With PBEsol, we obtain for Ba$_{2}$HoSbO$_{6}$ (Fm$\bar{3}$m) (remark: not the ground state) a lowest zone-center optical phonon frequency (negative if imaginary) of -70.18 cm⁻¹.

Calculations on SnGeS$_{3}$ (R$\bar{3}$) with LDA yield a lowest zone-center optical phonon frequency (negative if imaginary) of 63.42 cm⁻¹.

Calculations on RuIn$_{3}$ (P4$_{2}$/mnm) (+1.6% uniaxial strain along [110]) with PBEsol yield a lowest zone-center optical phonon frequency (negative if imaginary) of 49.15 cm⁻¹.

With r²SCAN, we obtain for ordered In$_{0.6}$Ga$_{0.4}$P$_{0.6}$Sb$_{0.4}$ (R3m) (+3% uniaxial strain along [1-100], other dimensions held) a lowest zone-center optical phonon frequency (negative if imaginary) of 28.82 cm⁻¹.

With PBEsol, we obtain for Mg2NF (R-3m) a lowest zone-center optical phonon frequency (negative if imaginary) of -28.52 cm⁻¹.

With PBEsol, we obtain for HfV$_{5}$Sn$_{2}$ (P$\bar{4}$m2) a lowest zone-center optical phonon frequency (negative if imaginary) of 81.88 cm⁻¹.

Calculations on AsP (P$\bar{3}$m1) (at 6 GPa) with LDA yield a lowest zone-center optical phonon frequency (negative if imaginary) of 65.19 cm⁻¹.

With PBEsol, we obtain for ScZn$_{3}$GaS$_{6}$ (R3m) a lowest zone-center optical phonon frequency (negative if imaginary) of 38.63 cm⁻¹.

With r²SCAN, we obtain for SiN$_{3}$Cl (P2$_{1}$/m) a lowest zone-center optical phonon frequency (negative if imaginary) of 35.30 cm⁻¹, an average ε$_{∞}$ of 3.328 and a long-wavelength refractive index n$_{∞}$ averaged over polarisation directions of 1.824.

With PBEsol, we obtain for MgIr$_{3}$ (Imm2) (-2.25% biaxial strain in the (001) plane) a lowest zone-center optical phonon frequency (negative if imaginary) of 124.2 cm⁻¹.

With r²SCAN, we obtain for Mg$_{3}$BeSeTe$_{3}$ (Pmm2) a lowest zone-center optical phonon frequency (negative if imaginary) of 54.49 cm⁻¹.

Calculations on ZrTi2Pt3Si3 (P3m1) with HSE06 yield a lowest zone-center optical phonon frequency (negative if imaginary) of 78.13 cm⁻¹.